At the PBEsol on HSE06 geometries level, Co on Al's site in wurtzite AlN (space group P63mc) (charge -2, spin 1, about C1 symmetry, nucleus: Al with 4 N at 1.81 to 1.92 Å, 3.15 Å from the atom with the most spin) (remark: the isotropic part lacks core polarization) shows an isotropic hyperfine parameter a for ²⁷Al of 3.11 MHz and an axial part b of the aluminum-27 hyperfine interaction (A∥ = A_iso + 2b) of 0.70 MHz.
According to PBEsol on HSE06 geometries, Hf on Al's site next to Si on Al's site in theta-Al2O3 (space group C2/m) (charge -1, spin 1/2, on the Al site with 4 O at a mean 1.77 Å and the Al site with 6 O at a mean 1.93 Å, about Cs symmetry, nucleus: Al with 6 O at 1.82 to 2.03 Å, 4.59 Å from the atom with the most spin) (remark: the isotropic part lacks core polarization) has an isotropic hyperfine parameter a for ²⁷Al of 54.0 MHz and an axial part b of the aluminum-27 hyperfine interaction (A∥ = A_iso + 2b) of 1.91 MHz.